r²SCAN gives YCrFe11 (Imm2) a density of states at the Fermi level of 0.45 per eV per atom.